Simulation summary

Zr4CuAl7 (P-3m1)
functional: r2SCAN meta-GGA
bulk modulus: 123 GPa

FeGa5 (I4/mcm, No. 140)
functional: r2SCAN meta-GGA
largest atomic moment: 1.78 μB
magnetisation: 0.20 T
size of the spin polarisation at Fermi level: 36 %
lead of parallel spins over the best other order: 28 meV per magnetic atom

Zn2GaSbN4 (Pc, No. 7), V(N) defect
functional: a hydrogen-like model (on r2SCAN+rVV10's band mass)
remark: a hydrogen-like estimate
defect's donor level by DD-RSH-CAM, below the conduction-band bottom: 0.02 eV
distance of the anion vacancy's deepest level from a band edge, by DD-RSH-CAM: 0.02 eV

Ti2TaSn2C2 (P-3m1, No. 164)
functional: r2SCAN meta-GGA
volume: 15 Å³ per atom

Mg2RhAuSb2 (I-42d, No. 122), (112) facet
functional: r2SCAN meta-GGA
remark: on the Mg side of (112), next to Mg and Rh
energy of H2's fragments side by side in r2SCAN: -1.06 eV

Mg2Sn5Te8 (P-3m1, No. 164)
functional: r2SCAN meta-GGA
formation energy: -0.4 eV per atom

NaTa4Ni20Cu4Te4 (I4/mmm)
functional: r2SCAN+rVV10
calculated band gap: 0.0 eV

BaCu2SnS4 (P3_121, No. 152)
functional: an optimally tuned hybrid (PBE-based, with a spin-orbit correction)
calculated excess of the least direct gap over the band gap, by the optimally tuned hybrid: 0.01 eV